chalcopyrite CuGaTe2 [I-42d], Cu on Ga's site by r2SCAN+rVV10 with HSE06 band edges (remark: further charges may be stable) => no. of unpaired e⁻ (charge 0) 0.00, no. of unpaired e⁻ (charge -1) 1, no. of unpaired e⁻ (charge -2) 0.00
Nb3S2 [I4/mmm] by r2SCAN+rVV10 => single-layer strain on separation from the parent crystal -0.2 %, bulk interlayer spacing 7.72 Å, d_min (interlayer, atom to atom) 3.43 Å